With PBEsol, we obtain for ZrPd2Si2 (I4/mmm) (on the lattice of ZrNi2Si2) a mean distance to the nearest neighbour of 2.338 Å and a mean distance from the Pd site to its 4 nearest neighbours of 2.302 Å.
With PBEsol, we obtain for Li3Ga2 (R-3m) (+3.6% shear strain between [0001] and [11-20]) a mean distance to the nearest neighbour of 2.611 Å, a shortest distance from Li to its first shell of neighbours of 2.604 Å and a longest distance from Li to its first shell of neighbours of 3.193 Å.
Calculations on A15 AlMo3 (with the lattice vectors of Mo3Si) with PBEsol yield a mean distance to the nearest neighbour of 2.503 Å and a mean distance from the Al site to its 12 nearest neighbours of 2.718 Å.
With PBEsol, we obtain for c-BN ((110) in-plane biaxial strain of +3%, no out-of-plane cell relaxation) a mean distance to the nearest neighbour of 1.578 Å, a shortest distance from B to its first shell of neighbours of 1.578 Å and a longest distance from B to its first shell of neighbours of 1.609 Å.